First-principles data

C16PtSi15 (021) surface in No. 8; DFT (r2SCAN); surface energy: 2.44 J/m2
scheelite-type ErO4V (001) surface; DFT (r2SCAN); surface energy: 0.88 J/m2
ScZr2Sb in P42/mmc, (001) surface; r2SCAN+rVV10; surface energy: 1.54 J/m2
Ba3Sn2 (110) surface in No. 127; r2SCAN+rVV10; surface energy: 0.58 J/m2
HfZrSb in Pnma, (101) surface; DFT (r2SCAN); surface energy: 1.40 J/m2
H2Mg4NiO6 (0001) surface in No. 164; r2SCAN+U+rVV10; surface energy: 0.26 J/m2
Al3CuEr3Ge2 (10-10) surface in No. 189; DFT (r2SCAN); surface energy: 1.22 J/m2
RuSb2Zr5 (310) surface in No. 140; DFT (r2SCAN); surface energy: 1.35 J/m2
Bi16O40S7Zr (100) surface in No. 1; DFT (r2SCAN); surface energy: 0.36 J/m2
AsTe4Y5 (001) surface in No. 139; r2SCAN+rVV10; surface energy: 0.39 J/m2
ScCrC2 in P63/mmc, (10-14) surface; DFT (r2SCAN); surface energy: 2.25 J/m2
Li2MgGe in F-43m, (111) surface; r2SCAN+rVV10 (remark: may be polar); surface energy: 0.80 J/m2
Ag2HgSnSe3S in P1, (101) surface; r2SCAN+rVV10 (remark: perhaps lowered by a distortion); surface energy: 0.41 J/m2
Bi3InS6 in P21/m, (30-1) surface; r2SCAN+rVV10 (remark: may be polar); surface energy: 0.47 J/m2
In2Mg4N (103) surface in No. 141; DFT (r2SCAN); surface energy: 0.96 J/m2
Ca4Nb2O9 (100) surface in No. 14; DFT (r2SCAN); surface energy: 1.13 J/m2
CaCu9Si2 (411) surface in No. 141; DFT (r2SCAN); surface energy: 1.52 J/m2
Hf5CoSb2 in I4/mcm, (100) surface; DFT (r2SCAN); surface energy: 1.26 J/m2
HfIrV (130) surface in No. 63; DFT (r2SCAN); surface energy: 2.62 J/m2
Ga3N20O56W (001) surface in No. 1; r2SCAN+rVV10 (remark: perhaps lowered by a distortion); surface energy: 0.17 J/m2
As12Sn3Sr14 (10-11) surface in No. 146; DFT (r2SCAN); surface energy: 0.69 J/m2
Ga4Nb5 (10-12) surface in No. 193; DFT (r2SCAN); surface energy: 2.18 J/m2
Al7In8O32ScZn8 (101) surface in No. 42; DFT (r2SCAN); surface energy: 1.13 J/m2
LaPtSr (001) surface in No. 59; r2SCAN+rVV10; surface energy: 0.35 J/m2